## Mo2Ru5 (R-3m)
r2SCAN results
volume: 14.2 Å³ per atom

## Ga3B2NP4 (R3m), (11-20) surface, 3.4 Å film
HISS+SOC results
theoretical band gap: 3.01 eV

## ZrTi4Fe5 (P4/mmm), (110) surface, 6.3 Å film
r2SCAN results
remark: doubtful
magnetic moment: 0.39 μB per atom

## CaCu3Si2Ge2O12 (C2/m)
LDA results
remark: doubtful: it includes the strain energy of another functional's geometry
energy of mixing from CaCu3Ge4O12 and CaCu3Si4O12 in the Im-3 structure: 9.726 meV/atom

## SnF3 (Fm-3m), (001) surface, 13.0 Å film
HSE06 results
ionization energy: 8.38 eV

## In3Al2P4As (Imm2), (010) surface, 8.1 Å film
r2SCAN results
ionization energy: 5.43 eV

## Na5NpO6 (C2/m), Cl dopant on an O site (site 1 of 2), 1 in 18
PBEsol results
net spin moment of the cell: 1 μB
largest spin moment on one atom: 0.700 μB

## HfZrB4 (P6/mmm)
r2SCAN results
lattice constant a: 3.151 Å
lattice constant c: 7.035 Å
density: 8.591 g/cm³
mean distance to the nearest neighbour: 2.056 Å
shortest distance between two atoms: 1.819 Å

## ZrSn2S6 (P-31m)
HISS+SOC results
theoretical band gap: 2.01 eV

## CoNiCuAl3 (P4mm)
PBEsol+DMFT results
largest lasting moment of a d shell in the paramagnet: 0.266 μB
largest instantaneous moment of a d shell: 1.335 μB

## MgLaY (I4mm), (100) surface, 3.7 Å film
r2SCAN results
density of states within about 0.2 eV of the Fermi level: 1.985 states/eV per atom

## NbCo4Ag (F-43m), neutral Nb antisite on the Ag site, 24-atom cell, from the pure elements
r2SCAN results
formation energy: -1.00 eV

## Cd2ZnTe3 (Cc), Cu dopant on a Cd site (site 1 of 2), 1 in 12
r2SCAN results
lattice constant a: 7.776 Å
lattice constant b: 13.54 Å
lattice constant c: 7.778 Å
mean distance from the doped site to its 4 nearest neighbours: 2.603 Å
change in volume per atom: -1.951 %

## FeCoZn(110) (I4mm), 10.1 Å film
PBEsol results
magnetic moment: 1.27 μB per atom

## Ba6O5F(010) (C2/m), 17.4 Å film
PBEsol results
surface energy: 0.93 J/m²

## Rb4CaCdSn2 (C2/m)
SG4 results
volume: 44.4 Å³ per atom

## PH4I (P4/nmm), two-dimensional crystal, 1 layer
r²SCAN+D4 results
electron affinity: 2.07 eV

## TaRhSi (Pnma), Ti dopant on a Ta site, 1 in 8
r2SCAN results
remark: doubtful: the average over energy may be far from the value at the Fermi level itself, and can even change the other way
density of states within about 0.4 eV of the Fermi level: 0.381 states/eV per atom

## B1 TiC, Cu dopant on a Ti site, 1 in 16
r2SCAN results
substitution energy: 6.33 eV

## AgCuIn4 (P4/mmm)
HSE06 results
volume: 22.8 Å³ per atom

## Ge2Bi2Se5(010) (Cm), 11.5 Å film
r2SCAN results
surface energy: 0.12 J/m²

## K3NaH4 (Pm-3m)
r²SCAN+D3(BJ) results
shear modulus (Hill average): 13.25 GPa
Young's modulus (Hill average): 31.64 GPa
Poisson's ratio (Hill average): 0.194
longitudinal speed of sound in a polycrystal: 4.820 km/s
transverse speed of sound in a polycrystal: 2.970 km/s
elastic Debye temperature: 359.8 K

## KAuCdS2(010) (P2/c), 21.4 Å film
SCAN+rVV10 results
ionization energy: 5.06 eV

## Sc5Ir4Ga(110) (P4/mmm), 9.1 Å film
SG4 results
work function: 3.94 eV

## Y6GeP2Se3 (P-1), neutral native Se interstitial, 36-atom cell, from the pure elements
BEEF-vdW results
remark: doubtful: it includes the strain energy of another functional's geometry
formation energy: 2.54 eV

## NaH2I (P2_1/m)
r2SCAN results
theoretical band gap: 5.19 eV

## MoIr2 (Cmcm)
HSE06 results
density of states within about 0.2 eV of the Fermi level: 0.514 states/eV per atom

## Pb4S3Se (P2/m), neutral Se vacancy, 32-atom cell, from the pure elements
LDA results
remark: doubtful: it includes the strain energy of another functional's geometry
formation energy: 2.38 eV

## Al5NP3As(010) (Imm2), 7.5 Å film
PBEsol results
ionization energy: 5.18 eV

## ScNi2Al2 (P4/nmm)
r²SCAN+rVV10 results
formation energy: -0.52 eV per atom

## Cs4TlBi3 (Pmm2), neutral F interstitial, 32-atom cell
r2SCAN results
largest shift of a host atom: 0.450 Å

## Rh3Ga2Al2 (R-3m), Zn dopant on an Al site, 1 in 8
r2SCAN results
substitution energy: 1.13 eV